Computed values

Task: estimate the r²SCAN result for Ru in Fm-3m (under a constant hydrostatic pressure of 8 GPa, in shear on (111) along [11-2], other stresses relaxed, stress and strain counted from the hydrostatic state) (remark: past the first instability in r2SCAN).
Answer: frequency of the softest non-translational phonon mode in a small supercell under 10.5% shear strain (negative values denote imaginary modes) -0.88 THz, frequency of the softest non-translational phonon mode in a small supercell under 14% shear strain (negative values denote imaginary modes) -3.06 THz and frequency of the softest non-translational phonon mode in a small supercell under 21% shear strain (negative values denote imaginary modes) -5.34 THz